LiLuS₂ (space group #141)
functional: PBEsol
bulk modulus: 62 GPa

Zr5In (space group P-62m)
functional: PBEsol
bulk modulus: 102 GPa

Rb₂CsTeH (space group #123)
functional: PET-OMat-S (machine-learned potential)
bulk modulus: 12 GPa

Cu₃Te₂ (space group #164)
functional: PBEsol
bulk modulus: 83 GPa

As₂Te₅ (space group #12)
functional: rVV10
bulk modulus: 28 GPa

AgAl (space group #51)
functional: PBEsol
bulk modulus: 104 GPa

CsNaHgSe2 (space group I-4m2)
functional: vdW-DF-C09
bulk modulus: 23 GPa

Eu₂Ag₆AlGa₃ (space group #187)
functional: PET-OMat-S (machine-learned potential)
bulk modulus: 63 GPa

Sb₂AlP₂As (space group #164)
functional: PBEsol
bulk modulus: 87 GPa

In₂GaP₂Sb (space group #156)
functional: r²SCAN
bulk modulus: 59 GPa

In5GaN5As (space group P3m1)
functional: MACE-MPA-0 (machine-learned potential)
bulk modulus: 96 GPa

GaIn₃P₃Sb (space group #8)
functional: PET-OMat-S (machine-learned potential)
bulk modulus: 51 GPa

Cd₃Zn₃Te₅Se (space group #8)
functional: rVV10
bulk modulus: 33 GPa

SrCaMo₂O₈ (space group #82)
functional: PET-OMAD-S (machine-learned potential)
bulk modulus: 75 GPa

In₂AlAs₂Sb (space group #119)
functional: PBEsol
bulk modulus: 55 GPa

Sc₂GeS (space group #166)
functional: HSE06
bulk modulus: 84 GPa

TaNb (space group #227)
functional: LDA
bulk modulus: 208 GPa

Hf₅SnSe₁₂ (space group #22)
functional: r²SCAN
bulk modulus: 44 GPa

Sn₈PbSi (space group #82)
functional: HSE06
bulk modulus: 45 GPa

MgHg₂Zn₂Se₅ (space group #119)
functional: PBEsol
bulk modulus: 55 GPa

Nb₅Mn (space group #65)
functional: MACE-MPA-0 (machine-learned potential)
bulk modulus: 171 GPa

AgCu₂Zn₄ (space group #139)
functional: PBEsol
bulk modulus: 116 GPa

Pt3Te4Se2 (space group R3)
functional: rev-vdW-DF2
bulk modulus: 53 GPa

MgCdSi₂Sb₃As (space group #1)
functional: PET-OMAD-S (machine-learned potential)
bulk modulus: 50 GPa